DFT results

Q: What does the Boltzmann equation for a metal (r²SCAN, scaled by Ziman's formula, with PBEsol's spin-orbit correction) give for PdPtBe2 (P4/mmm) (spin-orbit: if heavy)?
A: The resistivity due to phonon scattering at 77 K, calculated with Ziman's formula is 1.14 uOhm cm.